DFT results

1. LaPdAuSn (space group P6₃mc, no. 186): DFT-r2SCAN average volume of lanthanum atoms by Bader partitioning 21.4 Å³, average volume of palladium atoms by Bader partitioning 21.4 Å³, average volume of gold atoms by Bader partitioning 25.2 Å³, average volume of tin atoms by Bader partitioning 24.2 Å³
2. MgHgSe₂ (space group Cm, no. 8): r2SCAN+rVV10 average volume of magnesium atoms by Bader partitioning 6.5 Å³, average volume of mercury atoms by Bader partitioning 26.1 Å³, average volume of selenium atoms by Bader partitioning 33.6 Å³
3. Pr₄Y₁₁S₂₂ (space group C2/m, no. 12): DFT-r2SCAN average volume of praseodymium atoms by Bader partitioning 19.7 Å³, average volume of yttrium atoms by Bader partitioning 14.6 Å³, average volume of sulfur atoms by Bader partitioning 29.7 Å³
4. AuSb₂H₄F₁₆ (space group P1̄, no. 2): r2SCAN+rVV10 average volume of gold atoms by Bader partitioning 18.6 Å³, average volume of antimony atoms by Bader partitioning 8.2 Å³, average volume of hydrogen atoms by Bader partitioning 0.8 Å³, average volume of fluorine atoms by Bader partitioning 14.7 Å³
5. ScGe (space group Cmcm): DFT-r2SCAN average volume of scandium atoms by Bader partitioning 12.3 Å³, average volume of germanium atoms by Bader partitioning 26.1 Å³
6. Y₂ScAl (space group Imm2, no. 44): DFT-r2SCAN average volume of yttrium atoms by Bader partitioning 21.6 Å³, average volume of scandium atoms by Bader partitioning 20.1 Å³, average volume of aluminum atoms by Bader partitioning 37.5 Å³
7. Y₅Ir₂ (space group C2/c, no. 15): DFT-r2SCAN average volume of yttrium atoms by Bader partitioning 20.5 Å³, average volume of iridium atoms by Bader partitioning 41.1 Å³
8. Rb₃Ca₂SnCl₉ (space group P3̄m1, no. 164): r2SCAN+rVV10 average volume of rubidium atoms by Bader partitioning 32.6 Å³, average volume of calcium atoms by Bader partitioning 12.4 Å³, average volume of tin atoms by Bader partitioning 20.5 Å³, average volume of chlorine atoms by Bader partitioning 36.2 Å³